We ran transition-state theory with Eckart tunneling on ωB97M-V//ωB97X-D3(BJ) on the gas-phase formation of TiHCl$_3$ and SiCl(CH$_3$)$_3$ from TiCl$_4$ and SiH(CH$_3$)$_3$ via ligand exchange (remark: not checked against measurements) and found that its log₁₀ reaction probability per collision (100 °C, high-pressure limit) is -18.6, its log₁₀ reaction probability per collision (200 °C, high-pressure limit) is -15.7, its log₁₀ reaction probability per collision (300 °C, high-pressure limit) is -13.8 and its log₁₀ reaction probability per collision (400 °C, high-pressure limit) is -12.4.
We ran transition-state theory with Eckart tunneling on ωB97M-V//ωB97X-D3(BJ) on the gas-phase reaction MoO2Br2 + Si(OCH3)(OSiH3)3 → MoO(OSi(OSiH3)3)(CH3O)Br2 (second reactant: a molecular model of a methoxy group; surface modeled: silica) (remark: not checked against measurements; part of the path wasn't followed, so the barrier may be higher) and found that its log₁₀ reaction probability per collision (100 °C, high-pressure limit) is -14.4, its log₁₀ reaction probability per collision (200 °C, high-pressure limit) is -13.1, its log₁₀ reaction probability per collision (300 °C, high-pressure limit) is -12.2 and its log₁₀ reaction probability per collision (400 °C, high-pressure limit) is -11.6.
When the reaction MoO2Cl2 → MoO2Cl* + Cl* at a full inhibitor layer of 2,2,6,6-tetramethyl-3,5-heptanedione (enol) (bound by Hthd → C11H19O2* + ½ H2; 1.3 per nm²), less one molecule per cell, on bare Mo(110) (1.54 nm² cell, gas at 10 Pa) is calculated with transition-state theory on optB88-vdW//r2SCAN+rVV10 (remark: not checked against measurements; an upper limit; with estimated vibrations), the log10 of the reaction probability at 400 °C is 0.0.
We ran transition-state theory with Eckart tunneling on ωB97M-V//ωB97X-D3(BJ) on the protonolysis reaction WCl5 + (CH3)2NNH2 → W(CH3N(CH3)NH)Cl4 + HCl in the gas phase (remark: this method missed its lab check on rates; overstated, as the saddle lies below the reactants; strong spin-orbit coupling is left out) and found that its log₁₀ reaction probability per collision (100 °C, high-pressure limit) is -1.6, its log₁₀ reaction probability per collision (200 °C, high-pressure limit) is -2.6, its log₁₀ reaction probability per collision (300 °C, high-pressure limit) is -3.2 and its log₁₀ reaction probability per collision (400 °C, high-pressure limit) is -3.5.